Simulation summary

formula & case & method & remark & transition level above valence band of SnO (0/-2) [eV] \\
\hline
regular Sn-Al bond with added 2 F near the interface of amorphous Al2O3 on SnO(001) & distance from interface 1 into the SnO: 0.7 Å & TASK & one site in one model; one charge is only metastable; the same calculation in HSE06 missed its lab check & 0.54 \\